Simulation summary

formula, symmetry, theory, remark, energy relative to the composition-weighted average of La2TiZnAs2O2 and La2TiZnBi2O2 in their P-4m2 forms [meV/atom]
La4Ti2Zn2Bi3AsO4, Fmm2, SevenNet-l3i5 (machine-learned potential), doubtful: the cell and its end members may not have kept one structure, -3.172
La2TiZnBiAsO2, I2_12_12_1, DFT-HSE06, doubtful: it includes the strain energy of another functional's geometry, 17.14